amorphous Ga-Zn mixed oxide with a molar Ga-to-Zn ratio of 1:5, Zn atom (with a share of the trapped electrons; neighbours O at 2.03, 2.04 and 2.08 Å; nearest metal Ga at 2.48 Å; 2.61 Å from the defect) at interstitial H (charge -1; as a hydroxyl; nearest metals Zn at 2.4 Å, Zn at 2.5 Å, Zn at 2.5 Å, Zn at 2.6 Å and Ga at 2.8 Å) by LAK on r²SCAN geometries (remark: such values missed their lab check; a learned potential made the glass; metals trap two of the electrons, and in HSE06 such forms are almost never as stable as charge +1; includes a lasting rearrangement of the glass) => quadrupole coupling C_Q of ⁶⁷Zn -17.2 MHz, field-gradient asymmetry η 0.62